Calculated properties

- Ni1 O4 Rb4 (#12), (010) slab, slab thickness = 12.7 Å: r²SCAN+rVV10 CBM depth below vacuum 3.28 eV
- Pb2 S1 Se2 Sn1 (#164), (11-20) slab, slab thickness = 4.2 Å: GGA-PBEsol CBM depth below vacuum 3.32 eV
- Sb6 Se1 Te8, two-dimensional crystal: LAK CBM depth below vacuum 4.12 eV
- As1 Cr1 Te1 (#198), (001) slab, slab thickness = 12.5 Å: LDA CBM depth below vacuum 4.70 eV
- CuPt-ordered InP0.5As0.5 (#160), (11-20) slab, slab thickness = 6.3 Å: GGA-PBEsol CBM depth below vacuum 4.64 eV
- Al2 Ga2 N1 P3 (#8), (010) slab, slab thickness = 5.5 Å: TASK CBM depth below vacuum 4.22 eV
- Ca1 F4 Mg1, film with its surfaces parallel to the (001) planes, roughly 8 angstroms thick, using the ordered phase's crystallographic axes, outermost fluorine atoms replaced by chlorine: GGA-PBEsol CBM depth below vacuum 2.27 eV
- Ba1 Bi1 Cd1 P1 Sr1 (#36), (110) slab, slab thickness = 13.3 Å: LDA CBM depth below vacuum 2.53 eV
- Ge2 Si3 Sn1 (#8), (010) slab, 4.0 Å slab, dangling bonds saturated with H: r²SCAN CBM depth below vacuum 2.93 eV
- I2 S2 Ti1 (#12), two-dimensional crystal, 2-layer-thick film: r²SCAN+SOC CBM depth below vacuum 5.05 eV
- KBiTe2 (R-3m), (11-20) surface, 9.0 Å film: HSE CBM depth below vacuum 2.93 eV
- Cd3 S2 Te3 Zn2 (#160), (11-20) slab, slab thickness = 6.4 Å: r²SCAN CBM depth below vacuum 3.64 eV
- Cs2 Ge1 I4 (#139), (100) slab, slab thickness = 14.5 Å: LDA CBM depth below vacuum 3.81 eV
- CsRbH2Cl4 (I422), (100) surface, 10.7 Å film: LDA CBM depth below vacuum 2.15 eV
- Al5P4Sb (I-4), (100) surface, 8.8 Å film: SCAN+rVV10 CBM depth below vacuum 4.48 eV
- F6 K1 Rh1 (#166), (11-20) slab, slab thickness = 7.5 Å: HSE (remark: doubtful: this k-mesh is coarse for a metal) CBM depth below vacuum 7.80 eV
- Mg2CdHgSe4 (P3m1), (11-20) surface, 6.4 Å film: HSE CBM depth below vacuum 3.66 eV
- Bi1 Li1 Sr1 (#62), (100) slab, slab thickness = 12.1 Å: WC CBM depth below vacuum 3.09 eV
- Br1 K3 O1 (#127), (100) slab, slab thickness = 18.2 Å: mBEEF CBM depth below vacuum 0.96 eV
- Ge1 Hf1 N2 O1 (#9), (010) slab, slab thickness = 9.3 Å: SG4 (remark: doubtful: the cells may differ in a second way, such as a distortion that only some of them made, so their differences needn't come from the stated change) CBM depth below vacuum 2.56 eV
- Fr2 Ni3 S4 (#69), (110) slab, slab thickness = 5.1 Å: GGA-PBEsol CBM depth below vacuum 2.91 eV
- ordered Mg0.2Zn0.8Se (#82), (100) slab, slab thickness = 4.5 Å: HSEsol CBM depth below vacuum 3.61 eV
- Sr2AgO2Br (R-3m), (11-20) surface, 8.0 Å film: optB86b-vdW CBM depth below vacuum 2.18 eV
- B2NP (P-4m2), (100) surface, 13.0 Å film: LDA CBM depth below vacuum 5.08 eV